Simulation summary

PBEsol gives SnSi4C (space group No. 44) (-3.6% biaxial strain in the (001) plane, other dimensions held) a density of states within about 0.2 eV of the Fermi level of 0.232 states/eV per atom, an energy relative to the unstrained cell of 36.21 meV/atom and a mean in-plane stress, positive in tension of -9.484 GPa. SCAN gives WC-type RuB a density of states within about 0.2 eV of the Fermi level of 0.245 states/eV per atom and a mean Fermi velocity of 7.269 10⁵ m/s. SCAN+rVV10 gives AlSe (space group No. 225) (on the lattice of InSe) a density of states within about 0.2 eV of the Fermi level of 0.534 states/eV per atom and a mean Fermi velocity of 7.462 10⁵ m/s. LDA gives ordered Cd0.75Hg0.25Te (space group No. 221) a density of states within about 0.2 eV of the Fermi level of 0.464 states/eV per atom. WC predicts that TiMoCo3Al3 (space group P-4m2) has a density of states within about 0.2 eV of the Fermi level of 0.697 states/eV per atom. r2SCAN+rVV10 predicts that Cu3Co2Mo3 (space group No. 155) (on the lattice of Mo3Ir2Cu3) has a density of states within about 0.2 eV of the Fermi level of 0.617 states/eV per atom, a spin polarisation near the Fermi level of -16.99 % and a largest spin moment on one atom of 1.455 μB. r2SCAN gives Pd2CoZr3Ge3 (space group No. 38) (on the lattice of Ti3CoPd2Ge3) a density of states within about 0.2 eV of the Fermi level of 0.620 states/eV per atom. r2SCAN gives Ni2CoWSi5 (space group No. 44) a density of states within about 0.2 eV of the Fermi level of 0.470 states/eV per atom. PBEsol gives anti-CdI2-type Ti2O a density of states within about 0.2 eV of the Fermi level of 0.363 states/eV per atom and a mean Fermi velocity of 3.699 10⁵ m/s. HSE12s+SOC predicts that PdLa (space group No. 194) has a density of states within about 0.2 eV of the Fermi level of 0.618 states/eV per atom and a mean Fermi velocity of 4.899 10⁵ m/s. r2SCAN-L predicts that Ba3Ge2Si2 (space group Immm) (at 6 GPa) has a density of states within about 0.2 eV of the Fermi level of 0.496 states/eV per atom. r2SCAN+SOC gives BiZnAg (space group No. 12) (+1.2% biaxial strain in the (010) plane) a density of states within about 0.2 eV of the Fermi level of 0.270 states/eV per atom. r2SCAN gives AlRu3Mo4 (space group No. 47) (on the lattice of Ti4Ru3Al) a density of states within about 0.2 eV of the Fermi level of 1.334 states/eV per atom. SOGGA predicts that Pd5Ru (space group No. 12) (+0.8% uniaxial strain along [100]) has a density of states within about 0.2 eV of the Fermi level of 1.588 states/eV per atom, an energy relative to the unstrained cell of 0.673 meV/atom and a uniaxial stress, positive in tension of 1.918 GPa. r2SCAN gives CoRu2W (space group No. 25) (on the lattice of NbRu2Co) a density of states within about 0.2 eV of the Fermi level of 0.787 states/eV per atom. WC gives VCuAl (space group P4/nmm) (-1% biaxial strain in the (100) plane) a density of states within about 0.2 eV of the Fermi level of 0.560 states/eV per atom.